[GGA-PBE] AuO2 (space group Fm-3m, No. 225): density of states within about 0.2 eV of the Fermi level = 0.815 states/eV per atom, mean Fermi velocity = 3.293 10⁵ m/s